amorphous InGaZnO₄ (a-InGaZnO₄), O atom (of a hydroxyl; neighbours Ga at 1.90 Å (which has 4 O), In at 2.17 Å (5 O); H at 0.981 Å; 0.98 Å from the defect) at interstitial H (charge +1; as a hydroxyl; nearest metals Ga at 2.5 Å, Ga at 2.6 Å, In at 2.6 Å, Ga at 2.9 Å and Zn at 3.1 Å), smeared by 1 eV, energy axis anchored to the peak position measured for ZnO; r2SCAN with a full core hole (remark: not checked against measurements; a learned potential made the glass); peak photoabsorption cross section in the single-peaked O K-edge spectrum 1.31 Mb